Calculated properties

Na₂AuZn₃ (R3̄m, rhombohedral) was studied in r2SCAN, where its bulk resistivity times mean free path along the axis where the product is largest equals 11.4 ×10⁻¹⁶ Ω m².

GeTaTe₆ (C2/m, monoclinic) was studied in r2SCAN+rVV10, where its bulk resistivity times mean free path along the axis where the product is largest equals 120 ×10⁻¹⁶ Ω m².

Within r2SCAN, LaMg₅Ga₂ (Immm, orthorhombic) is found to have a bulk resistivity times mean free path along the axis where the product is largest of 22.0 ×10⁻¹⁶ Ω m².

Within r2SCAN, Sr₂CuZn₇ (P4̄m2, tetragonal) is found to have a bulk resistivity times mean free path along the axis where the product is largest of 18.7 ×10⁻¹⁶ Ω m².

TcAl₄ (Cm, monoclinic) was studied in r2SCAN, where its bulk resistivity times mean free path along the axis where the product is largest equals 45.8 ×10⁻¹⁶ Ω m².

Zr₄InSnC₂ (P6̄m2, hexagonal) was studied in r2SCAN, where its bulk resistivity times mean free path along the axis where the product is largest equals 36.7 ×10⁻¹⁶ Ω m².

Ba₃SiBr₂ (Immm, orthorhombic) was studied in r2SCAN+rVV10, where its bulk resistivity times mean free path along the axis where the product is largest equals 729 ×10⁻¹⁶ Ω m².

Mg₅Rh₂AgIn₂ (P4/mbm, tetragonal) was studied in r2SCAN, where its bulk resistivity times mean free path along the axis where the product is largest equals 35.3 ×10⁻¹⁶ Ω m².

Ni2SnTe3 (P-3m1) was studied in r2SCAN+rVV10, where its bulk resistivity times mean free path along the axis where the product is largest equals 22.0 ×10⁻¹⁶ Ω m².

Within r2SCAN, CoAl₆Ge₂ (P6̄2m, hexagonal) is found to have a bulk resistivity times mean free path along the axis where the product is largest of 30.6 ×10⁻¹⁶ Ω m².

Within r2SCAN, Hf₇Co₂Bi₂ (Imm2, orthorhombic) is found to have a bulk resistivity times mean free path along the axis where the product is largest of 76.2 ×10⁻¹⁶ Ω m².

Within r2SCAN, Pu₂Ir₅B₄ (Fmmm, orthorhombic) is found to have a bulk resistivity times mean free path along the axis where the product is largest of 99.1 ×10⁻¹⁶ Ω m² and a transport spin polarisation of -23 %.

Within r2SCAN, RhTi₂S₄ (C2/m, monoclinic) is found to have a bulk resistivity times mean free path along the axis where the product is largest of 25.0 ×10⁻¹⁶ Ω m².

Within r2SCAN, MnPd2Au2 (C2/m) is found to have a bulk resistivity times mean free path along the axis where the product is largest of 23.0 ×10⁻¹⁶ Ω m².

Within r2SCAN, BaCa₂Zn (P4mm, tetragonal) is found to have a bulk resistivity times mean free path along the axis where the product is largest of 39.7 ×10⁻¹⁶ Ω m² and a transport spin polarisation of 18 %.

SrCoSn₃ (I4mm, tetragonal) was studied in r2SCAN, where its bulk resistivity times mean free path along the axis where the product is largest equals 26.1 ×10⁻¹⁶ Ω m².